Simulation summary

| crystal | symmetry | system | theory | remark | result |
|---|---|---|---|---|---|
| beta-Si3N4 | - | Ti_{i} defect, net spin 1 μB at charge -1 and 0 μB at charge -2 | HSE06 + one-dimensional multiphonon theory | one charge is never the lowest (negative U); a lower electronic state was found; such values missed their lab check badly, and real capture can be far faster | direct nonradiative multiphonon electron capture cross section at T = 300 K, initial charge state -1 1.3e-17 cm²; direct nonradiative multiphonon electron capture cross section at T = 150 K, initial charge state -1 2.1e-18 cm²; direct nonradiative multiphonon electron capture cross section at T = 450 K, initial charge state -1 2.8e-17 cm²; nonradiative electron capture coefficient at 300 K, direct multiphonon emission, for a center initially in charge state -1 1.8e-10 cm³/s; activation energy of the electron capture cross-section near 300 K, charge state -1 0.06 eV |
| wurtzite GaN | - | Vac_{N}-H_{i} complex, net spin 1 μB at charge +1 and 0 μB at charge 0 | HISS + one-dimensional multiphonon theory with HSE06 coupling | one charge is never the lowest (negative U); near or past the s-wave limit, so it only shows fast capture; such values missed their lab check badly, and real capture can be far faster | direct nonradiative multiphonon electron capture cross section at T = 300 K, initial charge state +1 3.9e-13 cm² |
| 4H-SiC | - | P_{Si}-H_{i} complex, on the hexagonal site of Si, net spin 1 μB at charge +1 and 0 μB at charge 0, in a metastable form at charge +1 | HISS + one-dimensional multiphonon theory with HSE06 coupling | one charge is never the lowest (negative U); such values missed their lab check badly, and real capture can be far faster | hole trapping cross-section at 300 K, direct multiphonon mechanism, trap charge 0 before capture 9.4e-16 cm² |
| InGaZnO4 | P2/m, #10 | Vac_{In} defect, with its cations ordered, on the In site with 6 O neighbours at a mean 2.19 Å, net spin 1 μB at charge -2 and 0 μB at charge -3 | HISS + one-dimensional multiphonon theory with HSE06 coupling | such values missed their lab check badly, and real capture can be far faster | direct nonradiative multiphonon electron capture cross section at T = 300 K, initial charge state -2 1.6e-19 cm² |
| alpha-quartz SiO2 | P3221 | interstitial Ir, net spin 0 μB at charge -1 and 1 μB at charge -2, in a metastable form at charge -1 | r2SCAN + one-dimensional multiphonon theory with HSE06 coupling | the repulsion is overstated; such values missed their lab check badly, and real capture can be far faster | direct nonradiative multiphonon electron capture cross section at T = 300 K, initial charge state -1 3.9e-19 cm² |
| monoclinic HfO2 | - | Mn_{Hf} defect, net spin 5 μB at charge +2 and 4 μB at charge +1 | HSE06 + one-dimensional multiphonon theory | the spin is unsure; the host also self-traps holes; such values missed their lab check badly, and real capture can be far faster | hole trapping cross-section at 300 K, direct multiphonon mechanism, trap charge +1 before capture 6.9e-19 cm²; hole trapping cross-section at 150 K, direct multiphonon mechanism, trap charge +1 before capture 1.1e-20 cm²; hole trapping cross-section at 450 K, direct multiphonon mechanism, trap charge +1 before capture 4.8e-18 cm²; direct multiphonon hole capture coefficient at 300 K for the defect in charge state +1 4.6e-12 cm³/s; local Arrhenius activation energy of the cross-section for capturing a hole at charge +1, near 300 K 0.14 eV |
| diamond-cubic Ge | - | Ag_{Ge} defect, net spin 2 μB at charge -1 and 1 μB at charge -2 | HISS + one-dimensional multiphonon theory with HSE06 coupling | the spin is unsure; from an extrapolated curve; other routes probably dominate; such values missed their lab check badly, and real capture can be far faster | direct nonradiative multiphonon electron capture cross section at T = 300 K, initial charge state -1 1.4e-21 cm² |
| diamond cubic Si | Fd-3m | interstitial B, net spin 1 μB at charge 0 and 0 μB at charge -1 | HISS + one-dimensional multiphonon theory with HSE06 coupling | one charge is never the lowest (negative U); from an extrapolated curve; other routes probably dominate; such values missed their lab check badly, and real capture can be far faster | hole trapping cross-section at 300 K, direct multiphonon mechanism, trap charge -1 before capture 9.9e-22 cm² |
| zinc-blende GaP | F-43m, #216 | O_{P} defect, net spin 1 μB at charge 0 and 0 μB at charge -1 | r2SCAN + one-dimensional multiphonon theory with HSE06 coupling | one vibration describes it poorly; from an extrapolated curve; other routes probably dominate; such values missed their lab check badly, and real capture can be far faster | hole trapping cross-section at 300 K, direct multiphonon mechanism, trap charge -1 before capture 7.9e-15 cm² |
| bixbyite In2O3 | Ia-3 | Fe on In's site, on the In site with 6 O neighbours at a mean 2.19 Å, net spin 4 μB at charge +1 and 5 μB at charge 0 | DD-r2SCAN + one-dimensional multiphonon theory with HSE06 coupling | the host also self-traps holes; from an extrapolated curve; such values missed their lab check badly, and real capture can be far faster | hole trapping cross-section at 300 K, direct multiphonon mechanism, trap charge 0 before capture 2.5e-15 cm² |
| beta-Ga2O3 | C2/m | interstitial N, net spin 1 μB at charge 0 and 0 μB at charge -1, in a metastable form at charge 0 | DD-r2SCAN + one-dimensional multiphonon theory with HSE06 coupling | the carrier changes its orbital on the way; such values missed their lab check badly, and real capture can be far faster | direct nonradiative multiphonon electron capture cross section at T = 300 K, initial charge state 0 1.1e-16 cm² |
| wurtzite AlN | - | Vac_{Al} defect, net spin 2 μB at charge +1 and 3 μB at charge 0 | r2SCAN + one-dimensional multiphonon theory with HSE06 coupling | may be a broken-symmetry spin state; such values missed their lab check badly, and real capture can be far faster | hole trapping cross-section at 300 K, direct multiphonon mechanism, trap charge 0 before capture 4.3e-15 cm² |
| HfZrO4 | Pc, #7 | Pt_{Hf} defect, net spin 1 μB at charge -3 and 0 μB at charge -4 | HISS + one-dimensional multiphonon theory with HSE06 coupling | it has rearranged away from the named sites; one charge is never the lowest (negative U); one vibration describes it poorly; the repulsion is overstated; such values missed their lab check badly, and real capture can be far faster | direct nonradiative multiphonon electron capture cross section at T = 300 K, initial charge state -3 1.5e-21 cm² |